Simulation summary

Sr2InF7 (P21/c, no. 14) by r2SCAN meta-GGA → √⟨u²⟩ per Cartesian component for Sr at 298 K 0.087 Å, √⟨u²⟩ per Cartesian component for In at 298 K 0.076 Å, √⟨u²⟩ per Cartesian component for F at 298 K 0.111 Å
Zn5Al2S8 (I-4m2, no. 119) by r2SCAN meta-GGA → √⟨u²⟩ per Cartesian component for Zn at 298 K 0.105 Å, √⟨u²⟩ per Cartesian component for Al at 298 K 0.093 Å, √⟨u²⟩ per Cartesian component for S at 298 K 0.093 Å
Sr2FeCrAsO3 (P4/nmm, no. 129) by r2SCAN meta-GGA → √⟨u²⟩ per Cartesian component for Sr at 298 K 0.078 Å, √⟨u²⟩ per Cartesian component for Fe at 298 K 0.081 Å, √⟨u²⟩ per Cartesian component for Cr at 298 K 0.063 Å, √⟨u²⟩ per Cartesian component for As at 298 K 0.079 Å, √⟨u²⟩ per Cartesian component for O at 298 K 0.087 Å
Ba3HfF10 (Cmcm, no. 63) by r2SCAN meta-GGA → √⟨u²⟩ per Cartesian component for Ba at 298 K 0.099 Å, √⟨u²⟩ per Cartesian component for Hf at 298 K 0.078 Å, √⟨u²⟩ per Cartesian component for F at 298 K 0.127 Å
CaMg5Se6 (C2/m, no. 12) by r2SCAN meta-GGA → √⟨u²⟩ per Cartesian component for Ca at 298 K 0.094 Å, √⟨u²⟩ per Cartesian component for Mg at 298 K 0.110 Å, √⟨u²⟩ per Cartesian component for Se at 298 K 0.090 Å
ilmenite-type NaMgCl3 by r2SCAN meta-GGA → √⟨u²⟩ per Cartesian component for Na at 298 K 0.149 Å, √⟨u²⟩ per Cartesian component for Mg at 298 K 0.121 Å, √⟨u²⟩ per Cartesian component for Cl at 298 K 0.133 Å
Chevrel-phase Mo3S4 by r2SCAN meta-GGA → √⟨u²⟩ per Cartesian component for Mo at 298 K 0.075 Å, √⟨u²⟩ per Cartesian component for S at 298 K 0.086 Å
olivine-type beryllium aluminate by r2SCAN meta-GGA → √⟨u²⟩ per Cartesian component for Be at 298 K 0.064 Å, √⟨u²⟩ per Cartesian component for Al at 298 K 0.053 Å, √⟨u²⟩ per Cartesian component for O at 298 K 0.057 Å